Crystal	Symmetry	System	Method	Remark	Result	measured
α-calcium fluoride	-	interstitial Ni	G0W0@r2SCAN + r2SCAN relaxation energies	a lower state may be missing; less sure for a partly filled d or f shell; the host's gap may be too narrow; not converged with the cell's size; not checked against measurements	(+1/0) CTL above the VBM 8.91 eV	-
gallium nitride	-	Mn incorporated on the Ga sublattice, lowest-energy configuration for each charge state	r2SCAN	not checked against measurements	(+1/0) CTL above the VBM 0.82 eV; pressure coefficient of the (+1/0) transition level relative to the valence band maximum 8 meV/GPa; pressure coefficient of EC − ε(+1/0) 27 meV/GPa	-
Sb adsorbed on free-standing monolayer 1T-ZrSe₂	-	-	rev-vdW-DF2	such values missed their lab check	(+2/+1) CTL above the VBM -0.30 eV; (+2/+1) CTL below the CBM 0.76 eV; ε(+2/+1) vs. vacuum -6.07 eV	-
Mo adsorbed on free-standing single-layer 2H-WS₂	-	-	dielectric-dependent range-separated hybrid r2SCAN	the same atoms are lower as another defect; such values missed their lab check	(+1/0) CTL above the VBM 1.60 eV; (+1/0) CTL below the CBM 1.32 eV; ε(+1/0) vs. vacuum -4.83 eV	-
zinc-blende boron phosphide	-	S incorporated on the P sublattice	r2SCAN with HSE06 band edges + a hydrogenic model with r2SCAN's band mass	this method missed its lab check	(+1/0) CTL above the VBM 1.91 eV; (+1/0) CTL below the CBM 0.06 eV	-
an adatom of H on free-standing monolayer SnS (puckered)	-	-	rev-vdW-DF2	such values missed their lab check	(+1/-1) CTL above the VBM 0.93 eV; (+1/-1) CTL below the CBM 0.58 eV; ε(+1/-1) vs. vacuum -3.87 eV	-
β-silicon nitride	-	Ga incorporated on the Si sublattice	r2SCAN with HSE06 band edges	may be too deep; the host's gap may be too narrow; this method missed its lab check	(0/-1) CTL above the VBM 0.90 eV; (0/-1) CTL below the CBM 4.86 eV	-
germanium	-	interstitial Cu	HSE06 + a hydrogenic model with r2SCAN's band mass	an unsure finite-size correction; a lower state may be missing; spin-orbit coupling matters here, and is left out; too shallow, from the light mass at Γ; less sure for a partly filled d or f shell; this method missed its lab check	(+1/0) CTL above the VBM 0.76 eV; (+1/0) CTL below the CBM 0.00 eV	Ge (Fd-3m): defect level above the valence band 0.23 eV (single crystal, for Cu, interstitial, deep donor, DLTS), defect level above the valence band 0.23 eV (for Cu, interstitial Cu, deep donor, level H3, p-type, DLTS)
monoclinic HfO2	P21/c	interstitial Mo, net spin 1 μB at charge -3 and 0 μB at charge -4	r2SCAN	one charge is never the lowest (negative U); one charge would lose its carrier to a band; this method missed its lab check	(-3/-4) CTL above the VBM 4.82 eV; (-3/-4) CTL below the CBM -0.24 eV	-
t-zirconia	-	Na incorporated on the Zr sublattice	HSE06	the host's gap may be too narrow	(+3/+2) CTL above the VBM 1.03 eV; (+3/+2) CTL below the CBM 4.71 eV	-
zinc-blende SiGe	F-43m	P on Ge's site next to interstitial O, an ordered alloy, in its lowest form at each charge	HSE06	not checked against measurements	(+1/-1) CTL above the VBM 0.96 eV; pressure coefficient of the (+1/-1) transition level relative to the valence band maximum -24 meV/GPa; pressure coefficient of EC − ε(+1/-1) 7 meV/GPa	-
3R-MoS2	R3m	Ge on S's site, on the 3a site with 3 Mo neighbours at a mean 2.40 Å	r2SCAN+rVV10 with HSE06 band edges	not converged with the cell's size	(0/-1) CTL above the VBM 0.24 eV; (0/-1) CTL below the CBM 1.19 eV	-